{"compound": "KMnCl3", "space_group": "P4/mbm", "method": "r2SCAN linear response", "energy width of the spin-wave dispersion from a linear-response (LR) calculation [meV]": 19, "linear-response Curie–Weiss temperature ΘCW [K]": -194, "magnon velocity vm calculated by the linear-response method [km/s]": 8.6, "experiment": "KMnCl3 (tetragonal): Curie-Weiss temperature -122 K"}
{"compound": "Rb2NiPtF6", "space_group": "P4/mmm", "method": "r2SCAN linear response", "energy width of the spin-wave dispersion from a linear-response (LR) calculation [meV]": 276, "linear-response Curie–Weiss temperature ΘCW [K]": -684, "magnon velocity vm calculated by the linear-response method [km/s]": 76.2}